1. trigonal ZrTaSnS6 (space group P3m1, no. 156): vdW-DF-cx (remark: doubtful: it includes the strain energy of another functional's geometry) formation energy -1.1 eV per atom
2. monoclinic Cd3SSeTe (space group Cm, no. 8): Stillinger-Weber (force field) volume 29 Å³ per atom
3. YNi2Ga (space group R-3m): DFT (r2SCAN) resistivity times mean free path, ρλ (in the basal plane) 7.551 10⁻¹⁶ Ω m², resistivity times mean free path, ρλ (along c) 14.19 10⁻¹⁶ Ω m²
4. CaAl2O4 (space group P21/m), +1.2% uniaxial strain along [100]: hybrid DFT (HSE06) calculated band gap 6.9 eV